* O/V(110): BEEF-vdW (VASP) O adsorption energy at 1/4 ML -5.02 eV, O adsorption energy from 1/4 to 1/2 ML -4.35 eV, O adsorption energy from 1/2 to 1 ML -3.33 eV, change in work function at 1/4 ML -0.02 eV, upright O vibration at 1/4 ML 500 cm⁻¹
* chemisorbed oxygen on two monolayers of Rh on Ru(0001) at -2% strain: BEEF-vdW (Quantum ESPRESSO) O adsorption energy at 1/4 ML -1.85 eV, upright O vibration at 1/4 ML 478 cm⁻¹